First-principles data

Q: What does ωB97M-V//ωB97X-D3(BJ) give for the reactant-side complex (gas-phase oxidative addition, Mo(C6H6)(CO)2 + NH3 → MoH(C6H6)(NH2)(CO)2) (S = 0) (remark: not checked against measurements)?
A: The enthalpy at 298 K relative to the separated reactants is -116.7 kJ/mol.

Q: What does ωB97M-V//ωB97X-D3(BJ) give for the gas-phase reaction Mo(cyclo[CH2CHCHCHCHCHCH])(CO)2 + Si(NH2)4 → MoH(cyclo[CH2CHCHCHCHCHCH])(NHSi(NH2)3)(CO)2 (second reactant: a molecular model of an amino group; surface modeled: silicon nitride) (remark: not checked against measurements)?
A: The activation enthalpy at 298 K (from separated reactants, singlet path) is 27.0 kJ/mol.

Task: estimate the a mean-field microkinetic model on rev-vdW-DF2 (worse than guessing on published processes) result for a thermal ALD recipe for PtSi (pulse order: PtCl2(CO)2, SiH3Cl) on PtSi(011) with Si surface termination (b < a < c cell) (doses: 10 Pa for 2 s then 100 Pa for 10 s, with 5 s purges) (remark: this model missed its lab check; growth from the precursor alone may be false; the model has no sink for the precursor's carbon, so any that stays limits growth; some by-products' volatility is assumed; saturation is unsure, as dense layers rebuild the surface; self-limited growth; the amount may depend on the film's assumed reach).
Answer: net Pt growth per cycle (300 °C) 9.6 atoms/nm², net Si growth per cycle (300 °C) 9.6 atoms/nm², net Pt growth per cycle (400 °C) 18 atoms/nm² and net Si growth per cycle (400 °C) 18 atoms/nm²

Q: What does binary-encounter-Bethe (BEB) theory on Hartree-Fock orbitals with an ωB97M-V threshold give for gaseous SiH(NH2)3 (name: triaminosilane) (remark: not checked against measurements)?
A: The total electron-impact ionization cross section at 10 eV is 0.0814 Å², the total electron-impact ionization cross section at 12 eV is 0.505 Å², the total electron-impact ionization cross section at 15 eV is 1.55 Å², the total electron-impact ionization cross section at 20 eV is 3.75 Å², the total electron-impact ionization cross section at 30 eV is 7.22 Å² and the total electron-impact ionization cross section at 50 eV is 10.2 Å².

Q: What does optB88-vdW//r2SCAN+rVV10 give for WF6 adsorbed on a full inhibitor layer of aniline (bound by aniline → C6H6N* + ½ H2; 4.5 per nm²) on TiN(100) (clean surface) (slab cell with a surface area of 1.78 nm²) (remark: not checked against measurements)?
A: The molecular adsorption energy (negative if bound) is -0.65 eV.

Q: What does a collision-limit estimate on CCSD(T)//PBE0-D3(BJ) give for the gas-phase reaction WF5(NEtMe) → WF5 + NEtMe (remark: not checked against measurements)?
A: The log10 of an upper bound on the high-pressure rate constant in s⁻¹ (200 °C) is -14.6, the log10 of an upper bound on the high-pressure rate constant in s⁻¹ (300 °C) is -8.5 and the log10 of an upper bound on the high-pressure rate constant in s⁻¹ (400 °C) is -4.3.

Task: estimate the PBEsol ΔSCF on r2SCAN+rVV10 geometries result for an N atom (in C2H6N; bonded to 2 C, and to Al of the surface) of reacted SiMe2(NMe2)2 (split into C4H12NSi (on Al and N) and C2H6N (on Al)) on bare AlN(10-10) (coverage 1.08 per nm²) (remark: not checked against measurements; other products may be lower).
Answer: core-level N 1s binding-energy shift (relative to N bonded to 2 C and Si in gaseous SiMe2(NMe2)2) -1.21 eV

Q: What does scalar-relativistic PBE0 give for an isolated pair of neutral In atoms (lowest electronic state found, relative to the separate atoms) (remark: not checked against measurements)?
A: The interaction energy (0.35 Å apart) is 9057.0 eV, the interaction energy (0.4 Å apart) is 6273.5 eV, the interaction energy (0.45 Å apart) is 4551.6 eV, the interaction energy (0.5 Å apart) is 3394.4 eV, the interaction energy (0.6 Å apart) is 1932.3 eV and the interaction energy (0.7 Å apart) is 1113.6 eV.

Q: What does DFT (r2SCAN) give for a Ga atom (bonded to 4 O; 3.05 Å from the defect) at an O vacancy (charge +2; the missing O was bonded to 1 In, 1 Ga and 2 Zn; nearest metals In at 2.3 Å, Zn at 2.4 Å, Zn at 2.5 Å, Ga at 3.1 Å and Zn at 3.2 Å) in amorphous In-Ga-Zn oxide (In:Ga:Zn = 4:1:1) (remark: such values missed their lab check; a learned potential made the glass; includes a lasting rearrangement of the glass)?
A: The quadrupole coupling C_Q of ⁷¹Ga is 11.6 MHz and the field-gradient asymmetry η is 0.87.

Q: What does DFT (r2SCAN) give for Cu self-diffusion along the Σ3 (111)[1-10] symmetric tilt grain boundary in fcc Cu (remark: this method missed its lab check)?
A: The activation energy including any defect formation (along [1-10]) is 1.94 eV, the activation energy including any defect formation (along [11-2]) is 1.94 eV and the activation energy in the easiest direction minus the bulk's is -0.02 eV.

Q: What does ωB97M-V//ωB97X-D3(BJ) give for the gas-phase dissociative ionization e⁻ + Ta(NtBu)(NEt2)2 → Ta(NtBu)(NEt2) + NEt2⁺ (rearranged) + 2 e⁻ (remark: not checked against measurements)?
A: The thermochemical threshold energy at 0 K is 9.06 eV.

Q: What does RPBE give for Al substituting for Si at the (211) twin boundary in C11b WSi2 (areal solute density 1/0.85 nm⁻²) (remark: not checked against measurements)?
A: The Rice-Wang change in the work of separation per solute atom (negative if embrittling) (solute at its most stable site on either fracture surface) is 0.60 eV.